First-principles data

gaseous Si(iBu)Cl2, name: dichloro(isobutyl)silicon by G0W0@ωB97X-D3(BJ)//ωB97X-D3(BJ) (remark: not checked against measurements) => binding energy of occupied level 1 (counted from the highest, with levels of like energy grouped) 8.5 eV, binding energy of occupied level 2 (counted from the highest, with levels of like energy grouped) 11.2 eV, binding energy of occupied level 3 (counted from the highest, with levels of like energy grouped) 11.5 eV, binding energy of occupied level 4 (counted from the highest, with levels of like energy grouped) 11.8 eV, binding energy of occupied level 5 (counted from the highest, with levels of like energy grouped) 12.1 eV, binding energy of occupied level 6 (counted from the highest, with levels of like energy grouped) 12.2 eV
gaseous CoH(CO)3, name: tricarbonylhydridocobalt by G0W0@ωB97X-D3(BJ)//ωB97X-D3(BJ) (remark: not checked against measurements) => binding energy of occupied level 1 (counted from the highest, with levels of like energy grouped) 7.6 eV, binding energy of occupied level 2 (counted from the highest, with levels of like energy grouped) 8.2 eV, binding energy of occupied level 3 (counted from the highest, with levels of like energy grouped) 8.4 eV, binding energy of occupied level 4 (counted from the highest, with levels of like energy grouped) 9.5 eV, binding energy of occupied level 5 (counted from the highest, with levels of like energy grouped) 10.9 eV, binding energy of occupied level 6 (counted from the highest, with levels of like energy grouped) 14.9 eV
gaseous As(NCO)3, name: tris(isocyanato)arsine by G0W0@ωB97X-D3(BJ)//ωB97X-D3(BJ) => binding energy of occupied level 1 (counted from the highest, with levels of like energy grouped) 10.8 eV, binding energy of occupied level 2 (counted from the highest, with levels of like energy grouped) 11.3 eV, binding energy of occupied level 3 (counted from the highest, with levels of like energy grouped) 11.7 eV, binding energy of occupied level 4 (counted from the highest, with levels of like energy grouped) 12.1 eV, binding energy of occupied level 5 (counted from the highest, with levels of like energy grouped) 12.4 eV, binding energy of occupied level 6 (counted from the highest, with levels of like energy grouped) 12.7 eV
gaseous Si2H4, name: disilene by G0W0@ωB97X-D3(BJ)//ωB97X-D3(BJ) => binding energy of occupied level 1 (counted from the highest, with levels of like energy grouped) 8.0 eV, binding energy of occupied level 2 (counted from the highest, with levels of like energy grouped) 11.9 eV, binding energy of occupied level 3 (counted from the highest, with levels of like energy grouped) 12.7 eV, binding energy of occupied level 4 (counted from the highest, with levels of like energy grouped) 13.4 eV, binding energy of occupied level 5 (counted from the highest, with levels of like energy grouped) 16.4 eV, binding energy of occupied level 6 (counted from the highest, with levels of like energy grouped) 18.4 eV
gaseous MgCl(OH), name: chloro(hydroxo)magnesium by G0W0@ωB97X-D3(BJ)//ωB97X-D3(BJ) => binding energy of occupied level 1 (counted from the highest, with levels of like energy grouped) 11.4 eV
gaseous SiH2(nPr), name: dihydrido(propyl)silicon by G0W0@ωB97X-D3(BJ)//ωB97X-D3(BJ) (remark: not checked against measurements) => binding energy of occupied level 1 (counted from the highest, with levels of like energy grouped) 8.2 eV, binding energy of occupied level 2 (counted from the highest, with levels of like energy grouped) 11.0 eV, binding energy of occupied level 3 (counted from the highest, with levels of like energy grouped) 11.3 eV, binding energy of occupied level 4 (counted from the highest, with levels of like energy grouped) 12.1 eV, binding energy of occupied level 5 (counted from the highest, with levels of like energy grouped) 12.3 eV, binding energy of occupied level 6 (counted from the highest, with levels of like energy grouped) 12.5 eV
gaseous Mg(NH2)(NEtMe), name: amido(ethylmethylamido)magnesium by G0W0@ωB97X-D3(BJ)//ωB97X-D3(BJ) => binding energy of occupied level 1 (counted from the highest, with levels of like energy grouped) 7.6 eV
gaseous MoCp(NH2)2, name: diamido(cyclopentadienyl)molybdenum by G0W0@ωB97X-D3(BJ)//ωB97X-D3(BJ) (remark: not checked against measurements; a ground state's spin is unsure) => binding energy of occupied level 1 (counted from the highest, with levels of like energy grouped) 6.2 eV, binding energy of occupied level 2 (counted from the highest, with levels of like energy grouped) 7.2 eV, binding energy of occupied level 3 (counted from the highest, with levels of like energy grouped) 7.8 eV, binding energy of occupied level 4 (counted from the highest, with levels of like energy grouped) 8.4 eV, binding energy of occupied level 5 (counted from the highest, with levels of like energy grouped) 8.7 eV, binding energy of occupied level 6 (counted from the highest, with levels of like energy grouped) 9.1 eV
gaseous NbF5(CO), name: carbonylpentafluoroniobium by G0W0@ωB97X-D3(BJ)//ωB97X-D3(BJ) (remark: not checked against measurements) => binding energy of occupied level 1 (counted from the highest, with levels of like energy grouped) 14.5 eV, binding energy of occupied level 2 (counted from the highest, with levels of like energy grouped) 14.9 eV, binding energy of occupied level 3 (counted from the highest, with levels of like energy grouped) 15.2 eV, binding energy of occupied level 4 (counted from the highest, with levels of like energy grouped) 15.8 eV, binding energy of occupied level 5 (counted from the highest, with levels of like energy grouped) 16.5 eV, binding energy of occupied level 6 (counted from the highest, with levels of like energy grouped) 17.2 eV
gaseous NbO2(OH), name: hydroxodioxoniobium by G0W0@ωB97X-D3(BJ)//ωB97X-D3(BJ) (remark: not checked against measurements) => binding energy of occupied level 1 (counted from the highest, with levels of like energy grouped) 10.7 eV, binding energy of occupied level 2 (counted from the highest, with levels of like energy grouped) 11.3 eV, binding energy of occupied level 3 (counted from the highest, with levels of like energy grouped) 11.6 eV, binding energy of occupied level 4 (counted from the highest, with levels of like energy grouped) 12.2 eV, binding energy of occupied level 5 (counted from the highest, with levels of like energy grouped) 12.9 eV, binding energy of occupied level 6 (counted from the highest, with levels of like energy grouped) 13.3 eV
gaseous RhCp(chd), name: (1,3-cyclohexadiene)(cyclopentadienyl)rhodium by G0W0@ωB97X-D3(BJ)//ωB97X-D3(BJ) (remark: not checked against measurements) => binding energy of occupied level 1 (counted from the highest, with levels of like energy grouped) 7.2 eV, binding energy of occupied level 2 (counted from the highest, with levels of like energy grouped) 8.0 eV, binding energy of occupied level 3 (counted from the highest, with levels of like energy grouped) 8.2 eV, binding energy of occupied level 4 (counted from the highest, with levels of like energy grouped) 8.5 eV, binding energy of occupied level 5 (counted from the highest, with levels of like energy grouped) 10.0 eV, binding energy of occupied level 6 (counted from the highest, with levels of like energy grouped) 10.8 eV
gaseous Si(iBu)F3, name: trifluoro(isobutyl)silane by G0W0@ωB97X-D3(BJ)//ωB97X-D3(BJ) => binding energy of occupied level 1 (counted from the highest, with levels of like energy grouped) 11.8 eV, binding energy of occupied level 2 (counted from the highest, with levels of like energy grouped) 12.4 eV, binding energy of occupied level 3 (counted from the highest, with levels of like energy grouped) 12.4 eV, binding energy of occupied level 4 (counted from the highest, with levels of like energy grouped) 13.2 eV, binding energy of occupied level 5 (counted from the highest, with levels of like energy grouped) 14.1 eV, binding energy of occupied level 6 (counted from the highest, with levels of like energy grouped) 14.2 eV
gaseous AlFCl2, name: dichlorofluoroaluminium by G0W0@ωB97X-D3(BJ)//ωB97X-D3(BJ) => binding energy of occupied level 1 (counted from the highest, with levels of like energy grouped) 12.5 eV
gaseous GeMe2F2, name: difluorodimethylgermane by G0W0@ωB97X-D3(BJ)//ωB97X-D3(BJ) => binding energy of occupied level 1 (counted from the highest, with levels of like energy grouped) 11.6 eV, binding energy of occupied level 2 (counted from the highest, with levels of like energy grouped) 13.4 eV, binding energy of occupied level 3 (counted from the highest, with levels of like energy grouped) 14.2 eV, binding energy of occupied level 4 (counted from the highest, with levels of like energy grouped) 14.6 eV, binding energy of occupied level 5 (counted from the highest, with levels of like energy grouped) 14.9 eV, binding energy of occupied level 6 (counted from the highest, with levels of like energy grouped) 15.0 eV
gaseous CNMe, name: methyl isocyanide by G0W0@ωB97X-D3(BJ)//ωB97X-D3(BJ) => binding energy of occupied level 1 (counted from the highest, with levels of like energy grouped) 11.7 eV, binding energy of occupied level 2 (counted from the highest, with levels of like energy grouped) 12.8 eV, binding energy of occupied level 3 (counted from the highest, with levels of like energy grouped) 16.7 eV, binding energy of occupied level 4 (counted from the highest, with levels of like energy grouped) 18.8 eV
gaseous Ti(C5Me5)H3, name: trihydrido(pentamethylcyclopentadienyl)titanium by G0W0@ωB97X-D3(BJ)//ωB97X-D3(BJ) (remark: not checked against measurements) => binding energy of occupied level 1 (counted from the highest, with levels of like energy grouped) 8.7 eV, binding energy of occupied level 2 (counted from the highest, with levels of like energy grouped) 9.7 eV, binding energy of occupied level 3 (counted from the highest, with levels of like energy grouped) 10.1 eV, binding energy of occupied level 4 (counted from the highest, with levels of like energy grouped) 12.0 eV, binding energy of occupied level 5 (counted from the highest, with levels of like energy grouped) 12.3 eV, binding energy of occupied level 6 (counted from the highest, with levels of like energy grouped) 13.0 eV
gaseous Co(PF3)3, name: tris(trifluorophosphine)cobalt by G0W0@ωB97X-D3(BJ)//ωB97X-D3(BJ) (remark: not checked against measurements) => binding energy of occupied level 1 (counted from the highest, with levels of like energy grouped) 8.1 eV, binding energy of occupied level 2 (counted from the highest, with levels of like energy grouped) 8.3 eV, binding energy of occupied level 3 (counted from the highest, with levels of like energy grouped) 8.8 eV, binding energy of occupied level 4 (counted from the highest, with levels of like energy grouped) 8.9 eV, binding energy of occupied level 5 (counted from the highest, with levels of like energy grouped) 9.0 eV, binding energy of occupied level 6 (counted from the highest, with levels of like energy grouped) 9.7 eV
gaseous IrOCl3, name: trichlorooxoiridium by G0W0@ωB97X-D3(BJ)//ωB97X-D3(BJ) (remark: not checked against measurements) => binding energy of occupied level 1 (counted from the highest, with levels of like energy grouped) 10.2 eV, binding energy of occupied level 2 (counted from the highest, with levels of like energy grouped) 12.1 eV, binding energy of occupied level 3 (counted from the highest, with levels of like energy grouped) 13.2 eV, binding energy of occupied level 4 (counted from the highest, with levels of like energy grouped) 13.4 eV, binding energy of occupied level 5 (counted from the highest, with levels of like energy grouped) 14.7 eV, binding energy of occupied level 6 (counted from the highest, with levels of like energy grouped) 14.8 eV
gaseous CClI, name: chloroiodomethylene by G0W0@ωB97X-D3(BJ)//ωB97X-D3(BJ) => binding energy of occupied level 1 (counted from the highest, with levels of like energy grouped) 9.4 eV, binding energy of occupied level 2 (counted from the highest, with levels of like energy grouped) 10.4 eV, binding energy of occupied level 3 (counted from the highest, with levels of like energy grouped) 10.7 eV, binding energy of occupied level 4 (counted from the highest, with levels of like energy grouped) 13.8 eV, binding energy of occupied level 5 (counted from the highest, with levels of like energy grouped) 13.9 eV, binding energy of occupied level 6 (counted from the highest, with levels of like energy grouped) 14.6 eV
gaseous Ga(NEt2)2, name: bis(diethylamido)gallium by G0W0@ωB97X-D3(BJ)//ωB97X-D3(BJ) (remark: not checked against measurements) => binding energy of occupied level 1 (counted from the highest, with levels of like energy grouped) 6.9 eV, binding energy of occupied level 2 (counted from the highest, with levels of like energy grouped) 7.8 eV, binding energy of occupied level 3 (counted from the highest, with levels of like energy grouped) 8.1 eV, binding energy of occupied level 4 (counted from the highest, with levels of like energy grouped) 8.4 eV, binding energy of occupied level 5 (counted from the highest, with levels of like energy grouped) 10.5 eV, binding energy of occupied level 6 (counted from the highest, with levels of like energy grouped) 10.9 eV
gaseous CrOBr, name: bromooxochromium by G0W0@ωB97X-D3(BJ)//ωB97X-D3(BJ) (remark: not checked against measurements) => binding energy of occupied level 1 (counted from the highest, with levels of like energy grouped) 9.5 eV, binding energy of occupied level 2 (counted from the highest, with levels of like energy grouped) 10.7 eV, binding energy of occupied level 3 (counted from the highest, with levels of like energy grouped) 10.8 eV, binding energy of occupied level 4 (counted from the highest, with levels of like energy grouped) 11.0 eV, binding energy of occupied level 5 (counted from the highest, with levels of like energy grouped) 11.5 eV, binding energy of occupied level 6 (counted from the highest, with levels of like energy grouped) 11.9 eV
gaseous Ti(OiPr)3, name: triisopropoxotitanium by G0W0@ωB97X-D3(BJ)//ωB97X-D3(BJ) (remark: not checked against measurements) => binding energy of occupied level 1 (counted from the highest, with levels of like energy grouped) 6.9 eV, binding energy of occupied level 2 (counted from the highest, with levels of like energy grouped) 9.6 eV, binding energy of occupied level 3 (counted from the highest, with levels of like energy grouped) 10.0 eV, binding energy of occupied level 4 (counted from the highest, with levels of like energy grouped) 10.3 eV, binding energy of occupied level 5 (counted from the highest, with levels of like energy grouped) 10.5 eV, binding energy of occupied level 6 (counted from the highest, with levels of like energy grouped) 12.7 eV
gaseous RuCl3(NH2), name: amidotrichlororuthenium by G0W0@ωB97X-D3(BJ)//ωB97X-D3(BJ) (remark: not checked against measurements) => binding energy of occupied level 1 (counted from the highest, with levels of like energy grouped) 9.3 eV, binding energy of occupied level 2 (counted from the highest, with levels of like energy grouped) 9.8 eV, binding energy of occupied level 3 (counted from the highest, with levels of like energy grouped) 11.0 eV, binding energy of occupied level 4 (counted from the highest, with levels of like energy grouped) 11.4 eV, binding energy of occupied level 5 (counted from the highest, with levels of like energy grouped) 12.3 eV, binding energy of occupied level 6 (counted from the highest, with levels of like energy grouped) 12.3 eV
gaseous Y(EtCp), name: (ethylcyclopentadienyl)yttrium by G0W0@ωB97X-D3(BJ)//ωB97X-D3(BJ) (remark: not checked against measurements; a ground state's spin is unsure) => binding energy of occupied level 1 (counted from the highest, with levels of like energy grouped) 5.4 eV, binding energy of occupied level 2 (counted from the highest, with levels of like energy grouped) 8.9 eV, binding energy of occupied level 3 (counted from the highest, with levels of like energy grouped) 9.1 eV, binding energy of occupied level 4 (counted from the highest, with levels of like energy grouped) 12.3 eV, binding energy of occupied level 5 (counted from the highest, with levels of like energy grouped) 12.4 eV, binding energy of occupied level 6 (counted from the highest, with levels of like energy grouped) 12.8 eV